IrNi6Ag (P4/mmm) was studied in SevenNet-0 (machine-learned potential), where its bulk modulus equals 191 GPa.

Hg2SiS4 (I-42m) was studied in DFT-r2SCAN, where its bulk modulus equals 37 GPa.

RuPt4NiSi4 (Amm2) was studied in DFT-PBEsol, where its bulk modulus equals 209 GPa.

Within DFT-r2SCAN, SrHSeBr (P6_3mc) is found to have a bulk modulus of 20 GPa.

CoCu4Al2 (R-3m) was studied in SevenNet-0 (machine-learned potential), where its bulk modulus equals 120 GPa.

Zr3Te (I-4) was studied in PET-OMAD-S (machine-learned potential), where its bulk modulus equals 110 GPa.

In the lab, TiAl3 (tI8, I4/mmm) shows a bulk modulus of 105.6 GPa (polycrystal, average of single-crystal constants). Within MACE-MPA-0 (machine-learned potential), L12 TiAl3 (Pm-3m) is found to have a bulk modulus of 115 GPa.

Within DFT-PBEsol, MgCoGa (P4/nmm) is found to have a bulk modulus of 82 GPa.

ScAgZnAl (F-43m) was studied in DFT-HSE06, where its bulk modulus equals 93 GPa.

Within PET-OMat-S+D3(BJ) (machine-learned potential), ScIn3Se4Te2 (Cm) is found to have a bulk modulus of 35 GPa.

Within DFT-HSE06, Rh2Al3 (P-3m1) is found to have a bulk modulus of 163 GPa.

Within PET-OMAD-S (machine-learned potential), Cs2CaCu2S4 (C2/m) is found to have a bulk modulus of 33 GPa.

Cu3Mo13 (Amm2) was studied in MACE-MPA-0 (machine-learned potential), where its bulk modulus equals 226 GPa.

Co2AuSn (P4/mmm) was studied in MACE-MPA-0 (machine-learned potential), where its bulk modulus equals 131 GPa.

Within DFT-r2SCAN, Fe4Co5 (I4/mmm) is found to have a bulk modulus of 194 GPa.

W2CoPtNi2 (P4mm) was studied in PET-OMat-S (machine-learned potential), where its bulk modulus equals 234 GPa.

Mg4TiSnO8 (P-1) was studied in MACE-MPA-0 (machine-learned potential), where its bulk modulus equals 132 GPa.

Within PET-MAD-S 1.6 (machine-learned potential), Zr2WAl (P4/mmm) is found to have a bulk modulus of 111 GPa.

ScAs (P6_3/mmc) (using the ScSb cell parameters) was studied in PET-OMat-S (machine-learned potential), where its bulk modulus equals 27 GPa.

Sc5YGaN7 (R3m) was studied in PET-OMat-S (machine-learned potential), where its bulk modulus equals 185 GPa.

Ti2RuRhCo2Al2 (P-4m2) was studied in PET-OMat-S (machine-learned potential), where its bulk modulus equals 192 GPa.

Within DFT-r2SCAN, IrPt2Cu3 (Pmmm) (using the CoPt2Cu3 cell parameters) is found to have a bulk modulus of 279 GPa.

Within PET-OMat-S (machine-learned potential), CrAg3 (Pm-3m) is found to have a bulk modulus of 80 GPa.

monoclinic Nb6C5 was studied in DFT-r2SCAN, where its bulk modulus equals 248 GPa.